{"compound": "amorphous Ga-Zn-O with Ga:Zn = 2:1", "system": "O atom (neighbours Ga at 1.83 Å (which has 4 O), Ga at 1.85 Å (4 O), Zn at 1.97 Å (4 O)), defect-free, melt-quenched sample 5", "method": "r2SCAN ΔSCF", "remark": "not checked against measurements; a learned potential made the glass", "O 1s core-level binding energy shift relative to the O average in the defect-free film [eV]": 0.07}
{"compound": "hydrogen-terminated germanium (111) with one Ge-H bond per top-layer atom", "system": "etch step (*Ge)SiH3 + HF(g) + H2O(g) → *GeH + H2O(g) + SiH3F(g) (HF breaking the last Si-Ge back bond, with H2O as the proton's relay), simulation box with 1.25 nm² in-plane area", "method": "HSE06-D3(BJ)//r2SCAN+rVV10", "remark": "not checked against measurements", "co-adsorption energy of the two reactant molecules (negative if bound) [eV]": -0.65, "ΣE(isolated products) − ΣE(isolated reactants) [eV]": -0.59, "E(adsorbed products) − E(separated reactants) [eV]": -1.08, "E_des (both gaseous products together) [eV]": 0.49}
{"compound": "adsorbate-free Mo(110)", "system": "band of the antisymmetric C-H stretch of CH3 bonded to O (2 modes per cell) at the reacting site before the step OMe* → O* + CH3* (earlier: OMe is adsorbed alone), computational cell 1.1 nm² in area", "method": "rev-vdW-DF2", "d_avg of the bonds involved in the stretching mode [Å]": 1.101}
{"compound": "bare WC(0001), ending in W", "system": "ordered monolayer of the thiol C6H6S (R-SH → RS* + ½ H2, R = phenyl), packing density 4.55 molecules/nm², 2 per supercell", "method": "BEEF-vdW on rev-vdW-DF2 geometries", "remark": "this kind of calculation missed its lab check; such changes were mostly too negative", "work function shift relative to the uncoated surface [eV]": -2.09}
{"compound": "the aqueous equilibrium [Zr(H2PO4)(OH)(H2O)6]²⁺ + H3PO4 ⇌ [Zr(H2PO4)2(H2O)6]²⁺ + H2O", "system": "ligand, in any protonation state: phosphate", "method": "ωB97M-V/SMD//B3LYP-D4 with 12 explicit outer waters", "remark": "not checked against measurements, and ωB97M-V/SMD's mean absolute error on binding constants is 2.5 log units", "decadic logarithm of K_eq at 25 °C": 3.3, "ΔG°_rxn(25 °C) [kJ mol⁻¹]": -18.8}
{"compound": "PbZrO₃ (lead zirconate)", "space_group": "No. 55", "system": "Sc_Zr defect, each chemical potential set to the energy per atom of the pure element", "method": "rev-vdW-DF2 with HSE06 band edges", "remark": "not checked against measurements", "midgap formation energy [eV]": 0.55, "most stable charge state with the Fermi level at midgap [e]": -1}
{"compound": "amorphous In-Zn-O with In:Zn = 1:2", "system": "O atom (bonded to 4 Zn; 3.11 Å from the defect) at interstitial H (charge -1; as H on metal; nearest metals Zn at 1.8 Å, In at 2.0 Å, Zn at 2.8 Å, Zn at 3.0 Å and In at 3.0 Å)", "method": "r2SCAN meta-GGA", "remark": "such values missed their lab check; a learned potential made the glass; usually not the lowest form at this charge", "electric quadrupole coupling constant C_Q of the O-17 nucleus [MHz]": -3.32, "asymmetry parameter η of the electric field gradient tensor": 0.45}
{"compound": "the aqueous cleavage of the Sn-O bond of Sn(OH)3-OSn(OH)3 (a cluster model of SnO2) by H3PO4", "system": "6 further explicit waters, etchant at 1 mol/L, a path on which the metal first binds the new group", "method": "LC-ωPBE-D3(BJ)/SMD//B3LYP-D4", "remark": "this method missed its lab check; includes the metal's uptake of water; the metal may hold too few waters; forms with a further bridge, which can be much lower, were left out", "complexation free energy at 25 °C (reactant complex minus separated reactants) [kJ mol⁻¹]": -124.7, "ΔG of TS1 for Sn-O bond formation at 25 °C with respect to the separate reactants [kJ mol⁻¹]": -74.1, "Gibbs free energy of the intermediate (bond intact, new non-water ligand on the metal) relative to the separated reactants at 25 °C [kJ mol⁻¹]": -130.0, "ΔG‡_TS2 vs. infinitely separated reactants, Sn-O formation with Sn-O scission, 25 °C [kJ mol⁻¹]": -59.8, "Gibbs free energy of the product complex relative to the separated reactants at 25 °C [kJ mol⁻¹]": -107.1}
{"compound": "wurtzite GaN", "space_group": "P63mc", "system": "Mn on Ga's site next to Sn on Ga's site, in its lowest form at each charge", "method": "HSE06 hybrid DFT", "remark": "the pair may not be bound; not checked against measurements", "lowest principal value of the defect elastic dipole, q = +2, Fermi energy at the valence-band maximum (expansion positive) [eV]": 3.4, "intermediate principal value of the elastic dipole tensor (positive = expansive) for charge state +2, Fermi level at the VBM [eV]": 9.3, "maximum eigenvalue of the elastic dipole tensor P_ij for q = +2 and E_F = E_VBM (positive = expansive) [eV]": 14.2}
{"compound": "wurtzite indium nitride", "space_group": "No. 186", "system": "Pt_In defect", "method": "r2SCAN with HSE06 band edges", "remark": "a further charge may be stable; this method missed its lab check", "lowest stable charge state [e]": 1}
{"compound": "monoclinic zirconia", "system": "La_Zr–V_O center, charge -1, on the O site with 3 Zr at 2.05 to 2.16 Å, atom: Zr with 6 O at 2.10 to 2.36 Å, 2.0 Å from the defect", "method": "r2SCAN ΔSCF", "remark": "such values missed their lab check, which had only other elements", "ΔE_B(Zr 3d) relative to the perfect crystal [eV]": -1.22, "initial-state Zr 3d binding-energy shift with respect to the pristine crystal [eV]": -0.55, "screening contribution to the Zr 3d binding-energy shift with respect to the pristine crystal [eV]": -0.67}
{"compound": "zinc-blende gallium phosphide", "system": "Si_Ga–Si_Ga center, charge +1, spin 1/2, about C2v symmetry, nucleus: Ga with 4 P at 2.35 to 2.39 Å, 3.78 Å from the atom with the most spin, mean of 4 alike", "method": "DD-PBE0 on HSE06 geometries", "net spin within the atom's Voronoi cell [electrons]": 0.003}
{"compound": "Ni₂Al₃", "space_group": "No. 164", "system": "neutral V_Al defect", "method": "optB86b-vdW on r2SCAN geometries", "remark": "not checked against measurements", "E_form vs. elemental bulk Al [eV]": 2.96}
{"compound": "bare Ti(0001) substrate", "system": "ordered monolayer of the thiol C4H10S (R-SH → RS* + ½ H2, R = butyl), packing density 4.49 molecules/nm², 1 per supercell", "method": "rev-vdW-DF2", "remark": "this kind of calculation missed its lab check; r2SCAN+rVV10's magnetism here may be an artefact; such changes were mostly too negative; without spin, though the layer may be magnetic", "work function shift relative to the uncoated surface [eV]": -1.94}
{"compound": "bixbyite indium oxide", "system": "C_O–Ga_In center, charge +4, C1 symmetry, local vibrational mode: the 2nd highest of 3 found about its light atoms", "method": "r2SCAN meta-GGA", "remark": "its lab check passed, but had no case like this; the defect has a further local mode, which wasn't calculated", "¹²C→¹³C isotope shift of the harmonic frequency for the defect's C atom [cm⁻¹]": -31.0}
{"compound": "hydroxylated Al₂O₃(0001) of the α phase, with 15.3 bridging OH groups per nm²", "system": "reaction O-AlMeCl* + O → O-AlCl(CH2)* + OH (hydrogen abstraction by a radical; following O-H* + AlMe2Cl → O-AlMeCl* + CH4; the grafted Al is bonded to one O and two OH of the surface), simulation box cross-sectional area: 1.37 nm2", "method": "r2SCAN+rVV10", "pre-reaction HOMO level of the slab relative to E_vac [eV]": -6.27, "pre-reaction slab LUMO (vs. vacuum) [eV]": -1.31, "change in the slab's outward dipole per supercell on going from the initial surface to the saddle point [e Å]": -0.06}
{"compound": "Hf(cyclo[CCHCHCHCH])(NH) adsorbed on Hf/N-terminated HfN(100)", "method": "rev-vdW-DF2", "minimum adsorbate–surface Hf–N distance [Å]": 2.13, "d_min(Hf_ads-Hf_surf) [Å]": 3.06, "minimum adsorbate–surface C–Hf distance [Å]": 2.27, "minimum adsorbate–surface N–Hf distance [Å]": 2.11, "max. Hf-C bond length (adsorbate) [Å]": 2.58, "longest intra-adsorbate C-C bond length [Å]": 1.45}
{"compound": "pristine Si(100) in the p(2×2) asymmetric-dimer structure", "system": "band of the skeletal bend at N bonded to two C and Si (mixed with the motion of the slab's own bonds; the higher in wavenumber of 2 such; one mode per cell) at the reacting site after the step Hf(NEtMe)4 → Hf(NEtMe)3* + NEtMe*, computational cell 1.2 nm² in area", "method": "DFT (PBEsol)", "remark": "not checked against measurements; the product may have lower forms; less sure, as it couples to atoms that were held", "I_IR per cell (E ⊥ surface) [km/mol]": 0.5}
{"compound": "amorphous Ga-Zn oxide (Ga:Zn = 1:1)", "system": "Zn atom (bonded to 4 O at 1.96 to 2.12 Å), defect-free, quenched sample 8", "method": "LAK on r2SCAN geometries", "remark": "such values missed their lab check; a learned potential made the glass", "⁶⁷Zn quadrupolar coupling constant C_Q [MHz]": -18.2}
{"compound": "amorphous In-Ga-Zn oxide (In:Ga:Zn = 2:1:3)", "system": "Zn atom (bonded to 5 O; 3.95 Å from the defect) at an O vacancy (charge 0; the missing O was bonded to 1 In and 3 Zn; nearest metals In at 1.4 Å, Zn at 1.9 Å, Zn at 2.0 Å, Zn at 2.2 Å and Zn at 3.2 Å)", "method": "r2SCAN meta-GGA", "remark": "not checked against measurements; a learned potential made the glass; with the core hole its sign may differ", "Zn 1s XPS binding energy shift (initial-state approximation) referenced to the mean of all Zn sites in the defect-free film [eV]": -0.49, "initial-state Zn 1s core-level binding energy shift relative to the same atom in the defect-free structure [eV]": 0.01}
{"compound": "low-cristobalite SiO₂(101) carrying 4.9 single silanol (≡Si–OH) sites per nm²", "system": "etch step (*CH2)SiF3 + HF(g) + NH3(g) → *CH3 + NH3(g) + SiF4(g) (HF breaking the last Si-C back bond, with NH3 as the proton's relay), simulation box with 1.63 nm² in-plane area", "method": "HSE06-D3(BJ)//r2SCAN+rVV10", "remark": "not checked against measurements; a proton is already shared or passed in the adsorbed state", "co-adsorption energy of the two reactant molecules (negative if bound) [eV]": -1.58}
{"compound": "HI adsorbed on Ru(0001) precovered with 1.3 cod per nm²", "system": "1.59 nm² cell, cod: 1,5-cyclooctadiene", "method": "optB88-vdW//rev-vdW-DF2", "remark": "the same calculation in rev-vdW-DF2 missed its lab check on clean surfaces; an adsorbed state may be short-lived; the clean surface's cell may differ in width", "shift in adsorption energy vs. the clean surface (positive if weaker) [eV]": 0.05}
{"compound": "diffusive transport of zinc along the Rh(111)/TiN(111) coincidence interface (TiN terminated by Ti)", "system": "16:13 heterointerface supercell, azimuthal angle 13.9°, misfit strain of -0.4% and -0.4% accommodated in TiN", "method": "RPBE", "remark": "the same calculation in r2SCAN missed its lab check; an idealized interface", "energy difference between substitutional Zn and the most stable state of Zn there [eV]": 0.00}
{"compound": "2H-aluminum nitride", "system": "B_Al–Mg_Al center, charge +1, spin 1, about Cs symmetry, nucleus: Al with 4 N at 1.87 to 1.91 Å, 6.03 Å from the atom with the most spin", "method": "r2SCAN on HSE06 geometries", "quadrupole coupling constant C_Q(²⁷Al) [MHz]": 4.96, "net spin within the atom's Voronoi cell [electrons]": -0.001}
{"compound": "BP (boron phosphide)", "space_group": "No. 216", "system": "B-site In at the 30° P-core Shockley partial, Burgers vector 1/6⟨112⟩, line along ⟨110⟩, glide plane (111), core structure: glide set, with its core atoms paired along the line, one defect per 12.8 Å of line", "method": "dielectric-dependent r2SCAN hybrid on r2SCAN geometries", "remark": "the same calculation in r2SCAN missed its lab check in Si", "defect–dislocation interaction energy at defect charge q = 0, with attraction counted as positive [eV]": 1.48}
{"compound": "orthorhombic Hf0.5Zr0.5O2(100) on amorphous SiO2", "system": "O atom (bonded to 2 Hf at 2.06 to 2.59 Å and 2 Zr at 2.07 to 2.15 Å; 2.8 Å from the defect's centre; 2.9 Å into the orthorhombic Hf0.5Zr0.5O2 from the interface) at an O vacancy (charge +1; spin moment 1 μB; 4.5 Å into the orthorhombic Hf0.5Zr0.5O2 from the interface) in a stack", "method": "PBEsol ΔSCF on HSE06 geometries", "remark": "atoms' shifts narrowly missed their lab check; one small model of the interface; the alloy is an ordered stand-in", "initial-state contribution to the O 1s core-level shift relative to the same atom without the defect [eV]": 0.27, "O 1s ΔBE, final-state part (with defect minus without, same atom) [eV]": -0.07}
{"compound": "gaseous InMeEt", "system": "name: ethyl(methyl)indium", "method": "G0W0@ωB97X-D3(BJ)//ωB97X-D3(BJ)", "remark": "not checked against measurements", "binding energy of occupied level 1 counted down from the HOMO, degenerate levels counted once [eV]": 6.8, "binding energy of occupied level 2 counted down from the HOMO, degenerate levels counted once [eV]": 8.6, "binding energy of occupied level 3 counted down from the HOMO, degenerate levels counted once [eV]": 9.2, "binding energy of occupied level 4 counted down from the HOMO, degenerate levels counted once [eV]": 11.7, "binding energy of occupied level 5 counted down from the HOMO, degenerate levels counted once [eV]": 12.3, "binding energy of occupied level 6 counted down from the HOMO, degenerate levels counted once [eV]": 12.5}
{"compound": "C", "space_group": "Fd-3m", "system": "Hg on C's site, charge 0, spin 1, about C2v symmetry, nucleus: C with 4 C at 1.49 to 1.57 Å, 1.49 Å from the atom with the most spin, mean of 4 alike", "method": "DD-PBE0 on HSE06 geometries", "isotropic HFCC for ¹³C [MHz]": -9.01, "axial component b of the carbon-13 hyperfine tensor (A∥ = a + 2b) [MHz]": 0.69, "net spin within the atom's Voronoi cell [electrons]": 0.002}
{"compound": "amorphous In-Ga-Zn oxide (In:Ga:Zn = 3:2:1)", "system": "O atom (bonded to 4 In; 3.67 Å from the defect) at interstitial H (charge -1; as a hydroxyl; nearest metals Ga at 2.3 Å, Zn at 2.6 Å, In at 2.7 Å, Ga at 2.7 Å and Ga at 3.0 Å)", "method": "r2SCAN meta-GGA", "remark": "such values missed their lab check; a learned potential made the glass; it may ionize in a larger cell; metals trap two of the electrons, and in HSE06 such forms are almost never as stable as charge +1", "electric quadrupole coupling constant C_Q of the O-17 nucleus [MHz]": 3.28, "asymmetry parameter η of the electric field gradient tensor": 0.44}
{"compound": "formation of NH₂NH* and H* from N₂H₄* on the Rh(111) slab with EtCp preadsorbed at a surface density of 1.9 nm⁻²", "system": "slab area 1.57 × 10⁻¹⁴ cm² per cell", "method": "harmonic transition-state theory on rev-vdW-DF2", "remark": "this method missed its lab check on clean surfaces' barriers", "log10 of the forward rate coefficient in s⁻¹ at 200 °C": 5.4, "log10 of the forward rate coefficient in s⁻¹ at 300 °C": 6.6, "log10 of the forward rate coefficient in s⁻¹ at 400 °C": 7.4, "log10(k_rev/s⁻¹) at 300 °C, per site at unit coverages": 4.2}
{"compound": "Mo(NH3)Cp2 adsorbed on Mo/N-terminated β-Mo2N(001)", "method": "RPBE//rev-vdW-DF2", "remark": "the same calculation in rev-vdW-DF2 missed its lab check; an adsorbate's ring lies on the surface, and has nearly left its metal", "E_form using solid Mo and CH₄, NH₃ and H₂ gases as references [eV]": 12.97}
{"compound": "(0001)-oriented β-Si₃N₄ with 6.0 F per nm² and 6.0 NH per nm²", "system": "C atom (in C11H13Hf; bonded to H, 2 C and Hf; one of 10 alike) of reacted HfCp2Me2 (split into C11H13FHf (with F from the slab, with no bond to the surface) and CH3 (on Si)), adsorption density 0.67 nm⁻²", "method": "PBEsol ΔSCF on r2SCAN+rVV10 geometries", "remark": "its lab check passed, but had no case like this; other products may be lower", "C 1s binding energy (referenced to the vacuum level of the adsorbate-free surface, calibrated to one measured line) [eV]": 290.05}